tetragonal Al5Ni2Co2Ru (P4mm, tetragonal) by DFT-PBEsol => incompressibility 186 GPa
trigonal NbTaCN (P3m1, trigonal) by DFT-PBEsol => incompressibility 322 GPa
orthorhombic Al3NiCo4 (Cmmm, orthorhombic) by SevenNet-0 (machine-learned potential) => incompressibility 157 GPa
Fe2RuB3 (R32) by PET-OMat-S (machine-learned potential) => incompressibility 293 GPa
trigonal Al3NiCo2 (P3m1, trigonal) by EAM (force field) => incompressibility 164 GPa
Pt4In (I4/m) by DFT-PBEsol => incompressibility 233 GPa
tetragonal Bi2Sb4O8BrCl (I4/mmm, tetragonal) by DFT (r2SCAN) => incompressibility 76 GPa
Zn2GaPN4 (Pmn21) by PET-OMAD-S+D3(BJ) (machine-learned potential) => incompressibility 195 GPa